{"compound": "C20H18O", "space_group": "P-1, no. 2", "method": "r2SCAN+rVV10", "distance to the next valence band [eV]": 0.25}
{"compound": "Ba5Au2Ga", "space_group": "I4/mcm", "method": "r2SCAN meta-GGA", "net spin moment (with spin-orbit coupling) [μB per formula unit]": 0.46}
{"compound": "C13H21NO3", "space_group": "P21", "method": "r2SCAN+rVV10", "field gradient Vzz (N) [×10²¹ V/m²]": -10.3, "field gradient's asymmetry (N)": 0.08, "quadrupole coupling size (N) [MHz]": 5.07, "highest NQR line (N) [MHz]": 3.91}
{"compound": "Sr11Ca3", "space_group": "Immm, no. 71", "method": "r2SCAN meta-GGA", "plasma frequency [eV]": 1.37, "rms Fermi velocity [×10⁵ m/s]": 2.18, "resistivity times mean free path [×10⁻¹⁶ Ω m²]": 66.9, "lowest plasma frequency [eV]": 0.77, "highest plasma frequency [eV]": 1.95, "resistivity times mean free path along best axis [×10⁻¹⁶ Ω m²]": 39.0}